With r2SCAN, we obtain for a Zn atom (bonded to 4 O; 3.29 Å from the defect) at interstitial H (charge +1; as a hydroxyl; nearest metals Ga at 2.3 Å, In at 2.8 Å, In at 2.9 Å, In at 3.2 Å and In at 3.3 Å) in amorphous InGaZnO4 of low density (5.53 g/cm³) (remark: such values missed their lab check; a learned potential made the glass) a ⁶⁷Zn NQCC (C_Q) of -22.9 MHz and a η_Q of 0.85.